Calculations on a nanosheet of AgNCO (P2_1/m, no. 11) (1 ML) with r2SCAN+D3(BJ) yield an avg. NN distance rNN of 1.408 Å, a vertical height h between the lowest and highest atoms of 6.744 Å, a length of lattice vector a of 3.378 Å and a cell length b of 6.090 Å.